1. tantalum vanadium silicide TaV2Si6 (space group #21), hafnium substitutional on tantalum, 1 of 4 replaced: DFT (r2SCAN) substitutional energy 0.3 eV
2. potassium cadmium oxide K2CdO2 (space group #60), cesium substitutional on potassium, 1 of 16 replaced: r2SCAN+SOC substitutional energy 0.3 eV
3. zirconium palladium silicide ZrPdSi (space group #62), gallium substitutional on silicon, 1 of 8 replaced: hybrid DFT (HSE06) substitutional energy 0.9 eV
4. Zr2TiCN2 (space group #156), tin substitutional on zirconium (next to 3 C and 3 N), 1 of 8 replaced: TM (remark: doubtful: it includes the strain energy of another functional's geometry) substitutional energy 5.5 eV
5. potassium barium thallium iodide KBa2TlI6 (space group #146), cesium substitutional on barium (site 1 of 2), 1 of 8 replaced: hybrid DFT (HSE06) substitutional energy 3.3 eV
6. magnesium lanthanum rhodium silicide MgLaRhSi2 (space group #119), antimony substitutional on silicon, 1 of 10 replaced: DFT (PBEsol) substitutional energy 0.0 eV
7. CsHS2O7 (space group #2), phosphorus substitutional on oxygen (site 7 of 7), 1 of 28 replaced: MACE-MPA-0 (machine-learned potential) substitutional energy 4.0 eV
8. barium gold tin arsenide Ba2Au2SnAs (space group #187), gallium substitutional on arsenic, 1 of 4 replaced: DFT (r2SCAN) (remark: doubtful) substitutional energy 1.2 eV
9. niobium molybdenum silicide Nb4MoSi3 (space group #15), tungsten substitutional on molybdenum, 1 of 4 replaced: SevenNet-0 (machine-learned potential) substitutional energy 0.4 eV
10. InAsO4 (space group Cmcm), Sn substituting for In, 1 in 8: vdW-DF-C09 (remark: doubtful: it includes the strain energy of another functional's geometry) substitutional energy 0.8 eV
11. V4Al5 (space group I4/mmm), Nb substituting for V, 1 in 12: DFT (r2SCAN) substitutional energy -0.1 eV
12. intermetallic IrCo2NiAl4 (space group #166), germanium substitutional on aluminum (next to 6 Al, 4 Co, 3 Ir and 1 Ni), 1 of 16 replaced: DFT (r2SCAN) (remark: doubtful: it includes the strain energy of another functional's geometry) substitutional energy 1.4 eV
13. platinum tin antimonide Pt5SnSb (space group #123), indium substitutional on antimony, 1 of 4 replaced: DFT (r2SCAN) substitutional energy -0.4 eV
14. Zr5Pb3Se (space group P63/mcm), S substituting for Se, 1 in 4: DFT-LDA (remark: doubtful: it includes the strain energy of another functional's geometry) substitutional energy -1.1 eV
15. BiGaTeO6 (space group #149), aluminum substitutional on gallium, 1 of 6 replaced: DFT-LDA (remark: doubtful: it includes the strain energy of another functional's geometry) substitutional energy -3.1 eV
16. intermetallic CoAuIn3 (space group #156), tin substitutional on indium (9-fold site), 1 of 18 replaced: PET-OMat-S (machine-learned potential) substitutional energy 0.0 eV
17. Ni6AgS8 (space group R-3), Cl substituting for S (next to 1 Ag and 3 Ni), 1 in 16: PET-MAD-S 1.6 (machine-learned potential) substitutional energy -0.1 eV
18. intermetallic Y2AuAg3 (space group #99), strontium substitutional on yttrium (next to 6 Ag and 4 Au), 1 of 8 replaced: OFR2 (remark: doubtful: it includes the strain energy of another functional's geometry) substitutional energy 1.0 eV
19. Rb2CuAuCl2Br4 (space group #139), tellurium substitutional on bromine, 1 of 12 replaced: DFT (PBEsol) substitutional energy 2.0 eV
20. Mg14CuBi (space group P-6m2), Li substituting for Mg (next to 12 Mg), 1 in 28: DFT (r2SCAN) substitutional energy -0.2 eV
21. intermetallic Y2Pd4CuGa3 (space group #21), nickel substitutional on palladium (site 2 of 3), 1 of 12 replaced: hybrid DFT (HSE06) substitutional energy 1.0 eV
22. Sc4PSe2S (space group P2/m), Te substituting for S, 1 in 4: MACE-MPA-0 (machine-learned potential) substitutional energy 1.9 eV
23. potassium thallium oxide KTlO2 (space group #166), cadmium substitutional on thallium, 1 of 13 replaced: DFT (r2SCAN) substitutional energy 0.6 eV
24. double perovskite strontium aluminum tantalate, cadmium substitutional on tantalum, 1 of 4 replaced: hybrid DFT (HSE06) (remark: doubtful: it includes the strain energy of another functional's geometry) substitutional energy 14.8 eV
25. Pb4SeTe3 (space group Pm), Sb substituting for Pb (site 3 of 4), 1 in 16: MS0 (remark: doubtful: it includes the strain energy of another functional's geometry) substitutional energy 1.3 eV
26. vanadium monoselenide (space group #63), niobium substitutional on vanadium, 1 of 16 replaced: DFT-LDA (remark: doubtful: it includes the strain energy of another functional's geometry) substitutional energy 0.2 eV
27. Cu2CdGeTe4 (space group #121), palladium substitutional on copper, 1 of 8 replaced: hybrid DFT (HSE06) (remark: doubtful: it includes the strain energy of another functional's geometry) substitutional energy 0.5 eV
28. calcium aluminum silicide CaAlSi (space group #109), gallium substitutional on silicon, 1 of 10 replaced: MS0 (remark: doubtful: it includes the strain energy of another functional's geometry) substitutional energy 0.0 eV
29. Zr4SnC2As (space group #187), silicon substitutional on arsenic, 1 of 4 replaced: DFT (r2SCAN) substitutional energy 1.7 eV
30. Hf4SSe6Te (space group #156), iodine substitutional on selenium (site 6 of 6), 1 of 24 replaced: HSE06+D3(BJ) (remark: doubtful: it includes the strain energy of another functional's geometry) substitutional energy 0.6 eV
31. indium gallium aluminum antimonide In4GaAl3Sb8 (space group #160), lead substitutional on indium (site 1 of 2), 1 of 8 replaced: DFT (r2SCAN) substitutional energy 1.1 eV
32. Mg6ZnGa (space group I4/mmm), Tl substituting for Ga, 1 in 5: DFT (PBEsol) substitutional energy 0.3 eV